Task: estimate the DFT-r2SCAN result for the (110) surface of tetragonal Ba4Zr3TiO12 in I4mm (terminated by a half-occupied layer of O over Ba2Zr2O2, from the bulk band edges).
Answer: conduction band minimum below the vacuum level 3.2 eV